Calculated properties

At the G0W0@ωB97X-D3(BJ)//ωB97X-D3(BJ) level, gaseous RhCp(vtms) (name: (cyclopentadienyl)(vinyltrimethylsilane)rhodium) (remark: not checked against measurements) shows a negative of the energy of occupied level 1 relative to vacuum, counted from the highest, degenerate levels grouped of 6.6 eV, a negative of the energy of occupied level 2 relative to vacuum, counted from the highest, degenerate levels grouped of 7.7 eV, a negative of the energy of occupied level 3 relative to vacuum, counted from the highest, degenerate levels grouped of 8.3 eV, a negative of the energy of occupied level 4 relative to vacuum, counted from the highest, degenerate levels grouped of 9.1 eV, a negative of the energy of occupied level 5 relative to vacuum, counted from the highest, degenerate levels grouped of 9.8 eV and a negative of the energy of occupied level 6 relative to vacuum, counted from the highest, degenerate levels grouped of 10.3 eV.
According to G0W0@ωB97X-D3(BJ)//ωB97X-D3(BJ), gaseous SiMe3(CH2Ph) (name: (benzyl)trimethylsilane) has a negative of the energy of occupied level 1 relative to vacuum, counted from the highest, degenerate levels grouped of 8.5 eV, a negative of the energy of occupied level 2 relative to vacuum, counted from the highest, degenerate levels grouped of 9.1 eV, a negative of the energy of occupied level 3 relative to vacuum, counted from the highest, degenerate levels grouped of 10.8 eV, a negative of the energy of occupied level 4 relative to vacuum, counted from the highest, degenerate levels grouped of 12.0 eV, a negative of the energy of occupied level 5 relative to vacuum, counted from the highest, degenerate levels grouped of 12.6 eV and a negative of the energy of occupied level 6 relative to vacuum, counted from the highest, degenerate levels grouped of 13.4 eV.
At the G0W0@ωB97X-D3(BJ)//ωB97X-D3(BJ) level, gaseous GeF3Br (name: bromotrifluorogermane) shows a negative of the energy of occupied level 1 relative to vacuum, counted from the highest, degenerate levels grouped of 12.5 eV, a negative of the energy of occupied level 2 relative to vacuum, counted from the highest, degenerate levels grouped of 14.4 eV, a negative of the energy of occupied level 3 relative to vacuum, counted from the highest, degenerate levels grouped of 15.8 eV, a negative of the energy of occupied level 4 relative to vacuum, counted from the highest, degenerate levels grouped of 16.2 eV, a negative of the energy of occupied level 5 relative to vacuum, counted from the highest, degenerate levels grouped of 17.1 eV and a negative of the energy of occupied level 6 relative to vacuum, counted from the highest, degenerate levels grouped of 17.7 eV.
According to G0W0@ωB97X-D3(BJ)//ωB97X-D3(BJ), gaseous Ga(AsH3) (name: (arsine)gallium) (remark: not checked against measurements) has a negative of the energy of occupied level 1 relative to vacuum, counted from the highest, degenerate levels grouped of 5.5 eV, a negative of the energy of occupied level 2 relative to vacuum, counted from the highest, degenerate levels grouped of 9.2 eV, a negative of the energy of occupied level 3 relative to vacuum, counted from the highest, degenerate levels grouped of 9.6 eV, a negative of the energy of occupied level 4 relative to vacuum, counted from the highest, degenerate levels grouped of 12.3 eV, a negative of the energy of occupied level 5 relative to vacuum, counted from the highest, degenerate levels grouped of 12.8 eV and a negative of the energy of occupied level 6 relative to vacuum, counted from the highest, degenerate levels grouped of 13.4 eV.
At the G0W0@ωB97X-D3(BJ)//ωB97X-D3(BJ) level, gaseous VI3 (name: vanadium triiodide) (remark: not checked against measurements) shows a negative of the energy of occupied level 1 relative to vacuum, counted from the highest, degenerate levels grouped of 9.1 eV, a negative of the energy of occupied level 2 relative to vacuum, counted from the highest, degenerate levels grouped of 9.6 eV, a negative of the energy of occupied level 3 relative to vacuum, counted from the highest, degenerate levels grouped of 10.0 eV, a negative of the energy of occupied level 4 relative to vacuum, counted from the highest, degenerate levels grouped of 10.2 eV, a negative of the energy of occupied level 5 relative to vacuum, counted from the highest, degenerate levels grouped of 10.5 eV and a negative of the energy of occupied level 6 relative to vacuum, counted from the highest, degenerate levels grouped of 10.6 eV.
At the G0W0@ωB97X-D3(BJ)//ωB97X-D3(BJ) level, gaseous SiCl2 (name: silicon dichloride) shows a negative of the energy of occupied level 1 relative to vacuum, counted from the highest, degenerate levels grouped of 10.2 eV, a negative of the energy of occupied level 2 relative to vacuum, counted from the highest, degenerate levels grouped of 11.8 eV, a negative of the energy of occupied level 3 relative to vacuum, counted from the highest, degenerate levels grouped of 12.3 eV, a negative of the energy of occupied level 4 relative to vacuum, counted from the highest, degenerate levels grouped of 13.2 eV, a negative of the energy of occupied level 5 relative to vacuum, counted from the highest, degenerate levels grouped of 14.3 eV and a negative of the energy of occupied level 6 relative to vacuum, counted from the highest, degenerate levels grouped of 17.1 eV.
At the G0W0@ωB97X-D3(BJ)//ωB97X-D3(BJ) level, gaseous AlH2(nPr) (name: dihydrido(propyl)aluminium) shows a negative of the energy of occupied level 1 relative to vacuum, counted from the highest, degenerate levels grouped of 10.0 eV.
According to G0W0@ωB97X-D3(BJ)//ωB97X-D3(BJ), gaseous 1,3-C4H6 (name: 1,3-butadiene) has a negative of the energy of occupied level 1 relative to vacuum, counted from the highest, degenerate levels grouped of 9.2 eV, a negative of the energy of occupied level 2 relative to vacuum, counted from the highest, degenerate levels grouped of 11.8 eV, a negative of the energy of occupied level 3 relative to vacuum, counted from the highest, degenerate levels grouped of 12.6 eV, a negative of the energy of occupied level 4 relative to vacuum, counted from the highest, degenerate levels grouped of 13.9 eV, a negative of the energy of occupied level 5 relative to vacuum, counted from the highest, degenerate levels grouped of 14.0 eV and a negative of the energy of occupied level 6 relative to vacuum, counted from the highest, degenerate levels grouped of 16.0 eV.